Simulation summary

compound, space group, system, theory, remark, result
hexagonal AlN (P63mc) in which Se substitutes for 1.39% of the N (dopant concentration 6.7×10²⁰ cm⁻³), -, "periodic array of neutral dopants, at the undoped r2SCAN lattice, site symmetry m, no spin-orbit coupling", TASK on r2SCAN geometries, not checked against measurements, shift on doping of the lowest level into which the conduction band edge splits (majority spin) -1.624 eV; spectral weight of the lowest level into which the conduction band edge splits (majority spin) 8 %; shift on doping of the second-lowest level into which the conduction band edge splits (majority spin) 0.070 eV; spectral weight of the second-lowest level into which the conduction band edge splits (majority spin) 86 %
"hydroxylated α-cristobalite SiO₂(101) (single silanols, 4.9 OH/nm²)", -, "reaction O-GaMe2* + glycol → O-GaMe(OCH2CH2OH)* + CH4 (co-reactant's ligand exchange; following O-H* + GaMe3 → O-GaMe2* + CH4; the grafted Ga is bonded to one O and one OH of the surface), 1.63 nm² cell", rev-vdW-DF2//r2SCAN+rVV10, not checked against measurements; includes a rearrangement of the surface, adsorption energy before reaction (negative if bound) -1.19 eV
OH-terminated amorphous HfO₂ (6.7 OH nm⁻²), -, "C atom (in a molecule with no bond to the surface; bonded to H, N and C; one of 2 alike) of intact adsorbed pyrrole, coverage 0.84 per nm²", PBEsol ΔSCF on r2SCAN+rVV10 geometries, "its lab check passed, but had no case like this; one small patch, and a learned potential made the glass", "core-level C 1s binding energy (from the vacuum level of the adsorbate-free surface, calibrated to one measured line) 289.87 eV"
hexagonal lanthana, P3̄m1, "Sb at the La position (Sb_La), charge -1, spin 1/2, about Cs symmetry", HSE06, this charge is never the stable one, net spin on all the La atoms 0.11 electrons; net spin on all the O atoms 0.42 electrons; net spin on all the Sb atoms 0.47 electrons
(100)-oriented orthorhombic Hf₀.₅Zr₀.₅O₂ on amorphous SiO₂, -, Zr atom (bonded to 6 O at 2.02 to 2.32 Å; 2.2 Å from the defect's centre; 6.3 Å into the orthorhombic Hf0.5Zr0.5O2 from the interface) at an O vacancy (charge 0; 4.5 Å into the orthorhombic Hf0.5Zr0.5O2 from the interface) in a stack, PBEsol ΔSCF on HSE06 geometries, atoms' shifts narrowly missed their lab check; one small model of the interface; the alloy is an ordered stand-in, core-level Zr 3d binding-energy shift (relative to the mean line inside the orthorhombic Hf0.5Zr0.5O2 without the defect) -0.74 eV; initial-state part of the Zr 3d shift (relative to the mean line inside the orthorhombic Hf0.5Zr0.5O2 without the defect) -0.23 eV; final-state (screening) part of the Zr 3d shift (relative to the mean line inside the orthorhombic Hf0.5Zr0.5O2 without the defect) -0.51 eV
added Hf atom in a-HfO₂, -, "charge +4, mean over cells", r2SCAN+rVV10 on r2SCAN geometries, "not checked against measurements; a learned potential made the glass; a lower path may be missing; the glass settles at the lowest site, which raises the barrier", barrier to migrate 10 Å from its lowest site 5.16 eV
amorphous Ga-Zn oxide (Ga:Zn = 1:5), -, "O atom (bonded to 1 Ga and 2 Zn; 1.59 Å from the defect) at interstitial H (charge -1; as a hydroxyl; nearest metals Zn at 2.4 Å, Ga at 2.4 Å, Zn at 2.5 Å, Zn at 2.7 Å and Zn at 2.7 Å)", LAK on r2SCAN geometries, "such values missed their lab check; a learned potential made the glass; metals trap two of the electrons, and in HSE06 such forms are almost never as stable as charge +1; includes a lasting rearrangement of the glass", quadrupole coupling C_Q of ¹⁷O 3.66 MHz
"substrate-free Hf₀.₅Zr₀.₅O₂ film 8 cation layers thick, cut parallel to the (1̄11) plane of the monoclinic P21/c crystal", -, "Hf and Zr in alternate planes, with 4 × (O replaced by 2 F) on each face per 44 Å² cell", r2SCAN+rVV10, not checked against measurements; the k-mesh can miss a band edge, ionisation energy (mean of both faces) 9.61 eV; electron affinity (mean of both faces) 5.30 eV
β-silicon nitride, -, "pair made of Ge at the Si position and P at the Si position (Ge_Si–P_Si), charge 0, spin 1/2, about C1 symmetry, nucleus: P with 4 N at 1.57 to 1.67 Å, part of the defect, 3.07 Å from the atom with the most spin", HSE06, this charge is never the stable one; the isotropic part lacks core polarization, isotropic ³¹P hyperfine coupling a 160 MHz; axial ³¹P hyperfine coupling b (A∥ = a + 2b) 18.1 MHz
niobium disilicide, P6₂22, "B bound to the Nb vacancy, B next to 4 Si, including the vacancy's formation, B taken from α-rhombohedral B, removed Nb referred to the pure element", r2SCAN+rVV10 on rescaled r2SCAN geometries, not checked against measurements, solution energy (without zero-point energy) 4.40 eV
bare InAs(110) surface, -, "reaction Mg (adatom) + In (top layer) → Mg (top layer) + In (adatom) (incorporation of an adatom), 1.57 nm² cell", r2SCAN+rVV10, includes a rearrangement of the surface, Bader charge of the Mg atom (as an adatom) 1.55 e; Bader charge of the Mg atom (in the top layer) 1.55 e
"O interstitial near the interface of SiO₂ on the (0001) and (000-1) faces of 4H-SiC, model 3", -, "1.0 Å into the amorphous SiO2 from interface 1, the Si face, (0001), of 4H-SiC against SiO2, bonded to 2 Si at charge 0, bonded to 2 Si at charge -2", HISS, one site in one model; shallow levels aren't counted; the defect moves or rebonds away from this site, stable charge across the gap of 4H-SiC 0.00 e
Ni3Si, Pm-3m, "P trapped at a vacancy of Si, P next to 12 Ni, including the vacancy's formation, P taken from P2 gas, removed Si referred to the pure element", RPBE on rescaled r2SCAN geometries, not checked against measurements, solution energy (without zero-point energy) 0.03 eV; solution energy (with zero-point energy from r2SCAN) 0.05 eV
splitting of surface-bound CCHCHCHCHC into surface-bound CCHCHCCHC and one hydrogen adatom on the molybdenum/silicon-terminated (110) face of tetragonal MoSi₂, -, -, harmonic transition-state theory on rev-vdW-DF2, "this method missed its lab check on barriers; the barrier may be too low, as DFT didn't follow the whole path", "log10 of the forward rate constant in s⁻¹ (200 °C) 4.4; log10 of the forward rate constant in s⁻¹ (300 °C) 5.9; log10 of the forward rate constant in s⁻¹ (400 °C) 7.0; log10 of the backward rate constant in s⁻¹ (300 °C, per site at unit coverages) 5.5"
clean alpha-Al₂O₃ (0001), -, "ordered monolayer of the thiol C7H8S (R-SH → RS* + H*, R = benzyl, H* on a surface anion), 2.56 molecules per nm², 1 per cell", rev-vdW-DF2, this kind of calculation missed its lab check, "monolayer thickness (from the uncoated surface's top atom to the molecules', not counting H) 4.1 Å"
the reaction Ru(C6H6)(chd)* → Ru(cyclo[CCHCHCHCHCH])(chd)* + H* on Ru(10-15) precovered with 5.9 NH per nm², -, "1.69 nm² cell, chd: 1,3-cyclohexadiene", harmonic transition-state theory on optB88-vdW//rev-vdW-DF2, "the same calculation in rev-vdW-DF2 missed its lab check on clean surfaces' barriers; the layer rearranges into a higher form than its reference, and a lower one may exist; the search may have missed a lower arrangement of the layer; may be too fast, as any rise to the separated fragments isn't counted", "log10 of the forward rate constant in s⁻¹ (200 °C) 7.5; log10 of the forward rate constant in s⁻¹ (300 °C) 8.4; log10 of the forward rate constant in s⁻¹ (400 °C) 9.1; log10 of the reaction probability per collision from the gas (300 °C, if the layer doesn't block it) 0.0"